Calculated properties

formula & symmetry & system & theory & result \\
\hline
Fe$_2$Co$_2$GaTe & P$\bar{6}$ & - & r2SCAN & bulk modulus 63 GPa \\
BaLaAlTiO6 & P4/nmm & interstitial Na & the study of a defect (r2SCAN, against HSE06's band edges, with one trapped carrier's self-interaction removed) & defect formation energy at mid-gap under the most favorable growth conditions 3.30 eV; interstitial incorporation energy of sodium from its elemental phase, with the Fermi level at the centre of the band gap 3.11 eV \\
Rh$_7$AsP$_3$ & I4/mmm & - & r2SCAN & mean atomic volume 15 Å³/atom \\
Cu$_3$PS$_4$ & Pmn2$_1$ & - & HSE06 & calculated E$_g$ (direct) 2.37 eV \\